Computed values

formula & symmetry & case & functional & remark & result \\
\hline
trigonal ordered HfS$_{1.75}$Se$_{0.25}$ & P3m1 & biaxial ε$_∥$ = -2.25%, (0001) plane & revPBE & - & computed band-gap energy 0.6 eV \\
trigonal GeBi$_2$Sb$_2$Te$_7$ & P$\bar{3}$m1 & - & HSE06@PBE & doubtful: the step to a band edge, which was taken from another method's bands, may not hold here & computed smallest valence-to-conduction band gap at the same k-point 0.444 eV \\